Simulation summary

Q: What does r2SCAN, Reuss's bound at 300 K give for scheelite-type lead molybdate?
A: The bulk elastic modulus is 70 GPa.
Experimentally, PbMoO4 (I41/a) has a bulk modulus of 72 GPa.

Task: estimate the r2SCAN result for Be (P63/mmc).
Answer: C33 401 GPa, C44 174 GPa and C66 152 GPa
When it is measured, the C33 is 336.4 GPa (hcp, single crystal), the C44 is 162.5 GPa (hcp, single crystal) and the C66 is 136 GPa (single crystal).